Task: estimate the r2SCAN result for Fe substituting for Cu (Fe_Cu) in Cu4InPd [F-43m] (1 of 16 replaced).
Answer: a-axis lattice constant 6.884 Å, avg. dopant–NN distance (6 neighbors) 2.461 Å and relative change in volume per atom 0.633 %

Q: What does vdW-DF-C09 give for the (1 1 0) face of AuBiSn [F-43m] (film 4.8 angstroms in thickness)?
A: The WF is 4.13 eV.

Q: What does PBEsol+SOC give for Bi substituting for Zn (6-fold site) in Zn2TiO4 [P4322] (1 in 8)?
A: The M_tot per cell is 0.923 Bohr magnetons, the largest single-site spin moment (m_max) is 0.349 Bohr magnetons and the largest orbital moment magnitude on any atom is 0.015 Bohr magnetons.

Task: estimate the LDA+U result for CrF4Sr [I4/mcm].
Answer: largest single-site spin moment (m_max) 3.809 Bohr magnetons

Task: estimate the PET-OMat-S (machine-learned potential) result for the (1 0 0) face of Ca2MgNi2 [Immm] (film 8.3 angstroms in thickness).
Answer: E_surf 0.84 J/m2

Q: What does HSE06 give for the (010) surface of Co6Ga5Al [Cmmm] (12.0 Å film)?
A: The computed Eg is 0.00 eV.

Q: What does r2SCAN+D3(BJ) give for a 2D sheet of HfTe6Ti2 [P-31m] (4-layer stack)?
A: The cleavage energy is 0.43 J/m2.

Task: estimate the PBEsol result for the (1 0 0) face of BaCaCdSb2 [Cmc21] (film 9.4 angstroms in thickness).
Answer: electron affinity (EA) 3.02 eV